formula & system & method & remark & arithmetic mean of the F-Ti ICOHP over added F atoms bonded to 1 Ti [eV] & ⟨ICOBI⟩(F–Ti), added F, CN_Ti = 1 \\
\hline
hydroxylated anatase TiO₂(001) surface bearing 4.7 terminal OH/nm², after 0.8 OH/nm² were substituted by F & 1.28 nm² cell & r2SCAN+rVV10 & from a provisional projection & -5.42 & 0.75 \\
F-covered TiN(100) at a coverage of 8.4 F atoms/nm², starting from the clean surface & 0.71 nm² cell & r2SCAN+rVV10 & from a provisional projection & -6.66 & 0.98 \\